tetragonal KNaCu2Mo2N4 (P-42m); PBE; volume 16.0 Å³/atom
orthorhombic La2Zn6Sn2Ge (Amm2); vdW-DF2; volume 23.6 Å³/atom
cubic HfTa3C4 (P-43m); PBEsol; volume 14.2 Å³/atom
orthorhombic Fe3Co2 (Fmmm); PET-OMat-S (machine-learned potential); volume 11.4 Å³/atom
orthorhombic TaNb2C3 (Immm); PBE; volume 11.2 Å³/atom
orthorhombic TiGeO4 (Cmmm); rigid-ion Morse (force field); volume 9.9 Å³/atom
beta-GaAlO3; SevenNet-l3i5 (machine-learned potential); volume 10.4 Å³/atom
hexagonal PtAu (P-6m2); PET-OMAD-S (machine-learned potential); volume 16.0 Å³/atom
rhombohedral YLuSc2O6 (R3); PBEsol; volume 12.7 Å³/atom
Mn2Fe2Co10NiPd (I4/mmm); PET-OMat-S (machine-learned potential); volume 11.4 Å³/atom
monoclinic HfTi2Nb3C6 (C2/m); MACE-MPA-0 (machine-learned potential); volume 11.2 Å³/atom
tetragonal MoW3Pt6Au6 (I4mm); PBE; volume 16.5 Å³/atom